First-principles data

When RhPt3Al4 (space group R3) is calculated with HISS, the D(E) averaged from about 0.4 eV below to about 0.4 eV above E_F is 0.349 states/eV per atom. When tetragonal CuGaAl (space group P4/nmm, No. 129) is calculated with GGA-PBEsol, the D(E) averaged from about 0.4 eV below to about 0.4 eV above E_F is 0.282 states/eV per atom. When orthorhombic Fe4Pd3Pt2 (space group Imm2, No. 44) is calculated with GGA-PBEsol, the D(E) averaged from about 0.4 eV below to about 0.4 eV above E_F is 0.978 states/eV per atom, the spin polarization around the Fermi energy is -47.41 %, the maximum atom-resolved spin moment is 2.929 Bohr magnetons and the E_mix (ref. Fe4Pd5 and Fe4Pt5, both I4/mmm) is -6.885 meV per atom. When the Mn_Ta defect (site 1 of 2) in rhombohedral TiTaC2 (space group R-3m, No. 166) (x_Mn = 25%) is calculated with SCAN+rVV10, the D(E) averaged from about 0.4 eV below to about 0.4 eV above E_F is 0.243 states/eV per atom, the spin polarization around the Fermi energy is -10.12 %, the net spin magnetic moment per cell is 2.42 Bohr magnetons and the maximum atom-resolved spin moment is 2.537 Bohr magnetons. We ran MS2 on B2 TiRu (space group Pm-3m, No. 221) and found that its D(E) averaged from about 0.4 eV below to about 0.4 eV above E_F is 0.254 states/eV per atom. We ran SCAN+rVV10 on the In_Pt⁰ defect in trigonal Mg3RhPt2In3 (space group P31m, No. 157) (calculated in a cell of 54 atoms) and found that its D(E) averaged from about 0.4 eV below to about 0.4 eV above E_F is 0.383 states/eV per atom. When the Ge_In defect in rock-salt InAs (space group Fm-3m, No. 225) (1 out of 16) is calculated with HSE03, the D(E) averaged from about 0.4 eV below to about 0.4 eV above E_F is 0.504 states/eV per atom. We ran rVV10 on N substituting for S (site 2 of 3) in Pt4S3Se4Te (space group P1) (1 in 6) and found that its D(E) averaged from about 0.4 eV below to about 0.4 eV above E_F is 0.257 states/eV per atom.